compound & symmetry & case & method & remark & surface energy γ [J/m2] \\
\hline
(11-20)-oriented Al2CS surface & R3m & film thickness 3.4 Å & PBEsol & - & 0.79 \\
HfTi2C3 & P-3m1 & (10-10) surface, 5.5 Å film & MACE-MPA-0 (machine-learned potential) & - & 3.70 \\
(1 0 0)-oriented Na2LiTe3 surface & Cmcm & film thickness 7.0 Å & PET-MAD-S 1.6 (machine-learned potential) & - & 0.34 \\
(11-20)-oriented anti-CdI2-type Ti2O surface & - & film thickness 7.4 Å & PBE & - & 2.14 \\
(1 0 0)-oriented Mg2Hg surface & Pnma & film thickness 6.1 Å & r2SCAN & doubtful: it includes the strain energy of another functional's geometry & 0.69 \\
ferroelectric LiNbO3 & R3c & (11-20) surface, 7.8 Å film & PET-OMat-S (machine-learned potential) & - & 1.01 \\
AgAlSSe & Cc & (010) surface, 4.2 Å film & PBE+D3(BJ) & doubtful: it includes the strain energy of another functional's geometry & 0.50 \\
(0 1 0)-oriented Fe3Co surface & Immm & film thickness 4.0 Å & PET-OMat-S (machine-learned potential) & - & 2.43 \\
(0 1 0)-oriented Ta3CN2 surface & Amm2 & film thickness 4.6 Å & PBEsol & - & 3.56 \\
(0 1 0)-oriented CrTaO4 surface & Cmmm & film thickness 6.6 Å & PBEsol & - & 0.60 \\
(11-20)-oriented BiP surface & R3m & film thickness 6.1 Å & PBE & doubtful: it includes the strain energy of another functional's geometry & 0.49 \\
(1 0 0)-oriented TiMo2RuN2 surface & Imm2 & film thickness 8.3 Å & r²SCAN+rVV10 & doubtful: it includes the strain energy of another functional's geometry & 2.14 \\
(1 0 0)-oriented perovskite YCrO3 surface & - & film thickness 11.1 Å & RPBE & not the ground state; doubtful: it includes the strain energy of another functional's geometry & 1.29 \\
(11-20)-oriented Zn5S3Se2 surface & R3m & film thickness 3.9 Å & PBEsol & - & 0.36 \\
(0 1 0)-oriented TiGeSi surface & C2/c & film thickness 8.3 Å & RPBE & doubtful: it includes the strain energy of another functional's geometry & 1.23 \\
(0 0 1)-oriented CoNiSi2 surface & P21 & film thickness 4.5 Å & r2SCAN & - & 1.43 \\